First-principles data

Q: What does PBEsol+U give for CaCu3Si3GeO12 (space group R-3, no. 148) (remark: doubtful: it includes the strain energy of another functional's geometry)?
A: The energy of mixing ΔE_mix (reference states: CaCu3Ge4O12 and CaCu3Si4O12, both in space group Im-3) is 8.338 meV/atom.